First-principles data

gaseous Ru(OH)3⁻, anion of: trihydroxoruthenium
functional: ωB97M-V//ωB97X-D3(BJ)
remark: a ground state's spin is unsure
ground-state spin multiplicity (2S + 1): 1

gaseous W(O)Me⁺, cation of: methyloxotungsten
functional: ωB97M-V//ωB97X-D3(BJ)
ground-state spin multiplicity (2S + 1): 3

gaseous Ni(OAc)2⁺, cation of: bis(acetato)nickel
functional: ωB97M-V//ωB97X-D3(BJ)
ground-state spin multiplicity (2S + 1): 2

gaseous ZrCl(NMe2)⁺, cation of: chloro(dimethylamido)zirconium
functional: ωB97M-V//ωB97X-D3(BJ)
ground-state spin multiplicity (2S + 1): 2

gaseous MoBr2(CO)2⁺, cation of: dibromodicarbonylmolybdenum
functional: ωB97M-V//ωB97X-D3(BJ)
ground-state spin multiplicity (2S + 1): 2

gaseous InBr2⁺, cation of: indium dibromide
functional: ωB97M-V//ωB97X-D3(BJ)
ground-state spin multiplicity (2S + 1): 1

gaseous IrOCl⁺, cation of: chlorooxoiridium
functional: ωB97M-V//ωB97X-D3(BJ)
ground-state spin multiplicity (2S + 1): 2

gaseous SiH3OO⁻, rearranged, anion of: silylperoxyl radical
functional: ωB97M-V//ωB97X-D3(BJ)
ground-state spin multiplicity (2S + 1): 1

gaseous Mn(allyl), name: (allyl)manganese
functional: ωB97M-V//ωB97X-D3(BJ)
ground-state spin multiplicity (2S + 1): 7

gaseous W(OSi(OSiH3)3)Cl4
functional: ωB97M-V//ωB97X-D3(BJ)
spin multiplicity of the ground state: 2

gaseous CrS2⁻, anion of: chromium disulfide
functional: ωB97M-V//ωB97X-D3(BJ)
remark: spin-contaminated
ground-state spin multiplicity (2S + 1): 4

gaseous W(CO)3(NH3)⁺, cation of: amminetricarbonyltungsten
functional: ωB97M-V//ωB97X-D3(BJ)
ground-state spin multiplicity (2S + 1): 2

gaseous PtCl
functional: ωB97M-V//PBE0-D3(BJ)
remark: spin-orbit coupling is treated only roughly; the program warned about an electronic state
ground-state multiplicity: 2

gaseous NbBr4⁻, anion of: niobium tetrabromide
functional: ωB97M-V//ωB97X-D3(BJ)
ground-state spin multiplicity (2S + 1): 3

gaseous WCl5(OMe2)⁻, anion of: pentachloro(dimethyl ether)tungsten
functional: ωB97M-V//ωB97X-D3(BJ)
ground-state spin multiplicity (2S + 1): 3

gaseous GaEt
functional: ωB97M-V//PBE0-D3(BJ)
ground-state multiplicity: 1

gaseous IF4⁺, cation of: iodine tetrafluoride
functional: ωB97M-V//ωB97X-D3(BJ)
ground-state spin multiplicity (2S + 1): 1

gaseous GaI
functional: ωB97M-V//PBE0-D3(BJ)
ground-state multiplicity: 1

gaseous nacnac⁺, rearranged, cation of: the neutral radical of the N,N'-dimethyl-2,4-pentanediiminato ligand
functional: ωB97M-V//ωB97X-D3(BJ)
ground-state spin multiplicity (2S + 1): 1

gaseous W(NtBu), name: (tert-butylimido)tungsten
functional: ωB97M-V//ωB97X-D3(BJ)
ground-state spin multiplicity (2S + 1): 3

gaseous Mo(CO)2(CNMe)⁺, cation of: dicarbonyl(methyl isocyanide)molybdenum
functional: ωB97M-V//ωB97X-D3(BJ)
remark: a ground state's spin is unsure
ground-state spin multiplicity (2S + 1): 2

gaseous GaMe(AsH3), name: (arsine)(methyl)gallium
functional: ωB97M-V//ωB97X-D3(BJ)
ground-state spin multiplicity (2S + 1): 1

gaseous Ni(MeCp)(allyl)⁺, rearranged, cation of: (allyl)(methylcyclopentadienyl)nickel
functional: ωB97M-V//ωB97X-D3(BJ)
ground-state spin multiplicity (2S + 1): 2

gaseous NiMe2, name: dimethylnickel
functional: ωB97M-V//ωB97X-D3(BJ)
remark: a ground state's spin is unsure
ground-state spin multiplicity (2S + 1): 3